## lithium yttrium arsenide (Li$_3$YAs$_2$) (P-3m1, #164), (10-10) face, film thickness 10.9 Å
HSEsol results
CBM depth below vacuum: 3.53 eV

## Li$_2$InSbSe$_4$ (I-4m2, #119), (100) face, film thickness 8.4 Å
HSE results
remark: doubtful: this k-mesh is coarse for a metal
CBM depth below vacuum: 4.46 eV

## cesium lead bromide (CsPbBr$_3$) (Cmcm, #63), (100) face, film thickness 8.9 Å
HSE results
CBM depth below vacuum: 2.49 eV

## strontium tin telluride (SrSn$_2$Te$_3$) (Pmc2$_1$, #26), (110) face, film thickness 4.0 Å
r²SCAN results
CBM depth below vacuum: 3.50 eV

## In$_2$Ga$_2$S$_5$Se (C2, #5), (100) face, film thickness 18.6 Å
GGA-PBEsol results
remark: doubtful: the cells may differ in a second way, such as a distortion that only some of them made, so their differences needn't come from the stated change
CBM depth below vacuum: 5.11 eV

## Ba2AuN (No. 166), (11-20) face, 14.0 Å film
r²SCAN results
CBM depth below vacuum: 1.87 eV

## gallium aluminum nitride (GaAl$_4$N$_5$) (Immm, #71), (001) face, film thickness 7.2 Å
TASK results
CBM depth below vacuum: 2.70 eV

## YZnPS, S-site Se in a sheet, 1/8 substitution
HISS results
remark: doubtful
CBM depth below vacuum: 4.91 eV